BaIrPtS5O (P1) by SevenNet-0 (machine-learned potential) (remark: doubtful: the cell and its end members may not have kept one structure) → energy of mixing from BaIrPtO6 and BaIrPtS6 in the P312 structure 27.06 meV/atom
BaIrPtS₂O₄ (#5) by PBEsol (remark: doubtful: the cell and its end members may not have kept one structure) → energy of mixing from BaIrPtO6 and BaIrPtS6 in the P312 structure 41.73 meV/atom